- Al₃InNP₃ [P3m1, no. 156]: r2SCAN (remark: without LO-TO splitting) highest zone-center phonon 713 cm-1
- 1T-NbSe₂, external pressure of 4 GPa: BEEF-vdW (remark: without LO-TO splitting) highest zone-center phonon 309 cm-1
- AlCu₂La [R3̄m, no. 166]: vdW-DF2 (remark: without LO-TO splitting) highest zone-center phonon 283 cm-1
- CS₁₄ [R3̄m, no. 166], external pressure of 6 GPa: BEEF-vdW (remark: without LO-TO splitting) highest zone-center phonon 1522 cm-1
- NaLuTe2 [R-3m]: PET-OMat-S (machine-learned potential) (remark: without LO-TO splitting) highest zone-center phonon 152 cm-1
- Ag₅Ba [F4̄3m, no. 216]: PBEsol (remark: without LO-TO splitting) highest zone-center phonon 208 cm-1
- Ti8Mo2NiPt [I4/mmm], -0.75% biaxial strain in the (100) plane: PET-OMAD-S (machine-learned potential) (remark: without LO-TO splitting) highest zone-center phonon 288 cm-1
- LiCuHfBr6 [R3]: HSE06+D3(BJ) (remark: without LO-TO splitting) highest zone-center phonon 263 cm-1
- AlO₄Ru [P2₁/c, no. 14]: r2SCAN (remark: doubtful; without LO-TO splitting) highest zone-center phonon 795 cm-1
- CaSbSn₂ [P4/mmm, no. 123], biaxial ε∥ = -4.5%, (001) plane: LDA (remark: without LO-TO splitting) highest zone-center phonon 215 cm-1
- Ag₅Pt [P6̄2m, no. 189]: PBEsol (remark: without LO-TO splitting) highest zone-center phonon 183 cm-1
- AlInS₄Zn [I4̄, no. 82], biaxial ε∥ = -1.5%, (100) plane: r2SCAN (remark: without LO-TO splitting) highest zone-center phonon 455 cm-1